Simulation summary

inverse spinel magnesium gallate (Imma), Ce on the Mg site, under the most favorable growth conditions for the defect by r2SCAN with HSE06 band edges (remark: further charges may be stable) -> formation energy with Fermi level at valence band top (charge +1) -0.06 eV
BaZn2O3 (Immm), Cl on the O site, Wyckoff position 2c at (0.5, 0.5, 0) by r2SCAN with HSE06 band edges (remark: further charges may be stable) -> transition level above valence band (+1/0) 3.14 eV